According to r2SCAN meta-GGA, SmTh<sub>3</sub>N<sub>4</sub> (Pm-3m) has a ΔE<sub>f</sub> of -1.75 eV per atom.
According to r2SCAN meta-GGA, Al<sub>23</sub>B<sub>50</sub> (P-1) has a ΔE<sub>f</sub> of -0.07 eV per atom.
According to r2SCAN meta-GGA, ZrGaGe (I4<sub>1</sub>/amd) has a ΔE<sub>f</sub> of -0.60 eV per atom.
According to r2SCAN meta-GGA, PaRu<sub>2</sub>In (Fm-3m) has a ΔE<sub>f</sub> of -0.43 eV per atom.